Computed values

Task: estimate the r2SCAN result for the yttrium protactinium oxide YPaO<sub>4</sub> [P4/mmm].
Answer: net spin moment 0.00 μ_B/atom

Q: What does r2SCAN give for LiCaPtSn intermetallic [F-43m]?
A: The mass density is 7.80 g/cc, the energy above the convex hull of competing phases is 62 meV atom⁻¹, the cohesive energy is 3.91 eV per atom and the density of states at the Fermi energy is 0.45 per eV per atom.

Task: estimate the vdW-DF-cx result for the BaCCl(111) surface [C2/m].
Answer: surface energy 0.36 J/m^2

Q: What does r2SCAN give for the lanthanum magnesium antimonide LaMgSb [I4/mmm]?
A: The enthalpy of formation is -0.95 eV per atom.